Calculated properties

Calculations on the (10-12) surface of SrZnNiF6 in P-31c (ending in 2 F over 2 F and ZnNi) with r2SCAN+U yield an occupied surface-state level above the bulk VBM of 0.37 eV, an energy of the lowest unoccupied surface state below the CBM of 0.43 eV and a scalar surface stress ½ Tr f (positive if tensile) of 0.7 N/m.

Calculations on a P-on-Si substitution (P(Si)) in Cu2ZnSiTe3S in Cm with r2SCAN with HSE06 band edges yield a ZPL position for electron capture by a center of charge +1 of 0.61 eV, a Franck-Condon shift d_FC for capture of an electron by a center of charge +1 of 0.20 eV, an average phonon energy ⟨ħω⟩ for electron trapping at a defect of charge +1 of 23 meV, a lower bound to the Huang-Rhys S factor for electron capture at a centre in charge state +1 of 8.9, a classical energy barrier to non-radiative electron capture by the defect in charge state +1 of 0.21 eV and a PL peak position for radiative electron capture by the +1 charge state of 0.41 eV.

With r2SCAN+rVV10, we obtain for the rock salt sodium bromide(110) surface (terminated by NaBr over NaBr, from the bulk band edges) an ionization energy of 6.63 eV.

Calculations on a S-on-N substitution (S(N)) in thorium nitride bromide (ThNBr) in P4/nmm with DFT-HSE06 yield a transition level ε(+/0) measured from the VBM of 3.60 eV and a transition level ε(+/0) measured down from the CBM of 0.03 eV.

With DFT-r2SCAN, we obtain for the Sr2Bi2Ti2OF2(103) surface in I4/mmm (terminated by half a plane of TiO over Bi) a work function Φ of 3.15 eV.

With DFT-r2SCAN, we obtain for the (11-1) surface of Cs3NpO4(OH)2·3H2O in C2/c (ending in 2 H over O (out of CsO2), H, 2 Cs, CsO (out of CsO2), O, OH, O3H, H, H and H, from the bulk band edges) an ionization energy of 4.60 eV.

Calculations on H vacancy in C9H5CrNO4 in P21/c (site 4e at 0.47 0.16 0.99) with DFT-HSE06 yield a transition level ε(+/0) measured from the VBM of 0.84 eV and a transition level ε(+/0) measured down from the CBM of 1.85 eV.

Calculations on AgBiP2Se6 in R-3 with r2SCAN+rVV10 yield an E_form of -0.24 eV/atom.